| compound | system | functional | remark | ⁷¹Ga quadrupolar coupling constant C_Q [MHz] |
|---|---|---|---|---|
| InGaZnO4 in the amorphous phase | Ga atom (bonded to 4 O and 1 H; to 4 O without the defect; 1.77 Å from the defect) at an O vacancy holding two H (charge +2; as one H on metal and a hydroxyl; the missing O was bonded to 2 Ga and 1 Zn; nearest metals Ga at 2.0 Å, Zn at 2.1 Å, Ga at 2.5 Å, Ga at 3.1 Å and In at 3.4 Å) | HSE06 on r²SCAN geometries | such values missed their lab check; a learned potential made the glass | -16.2 |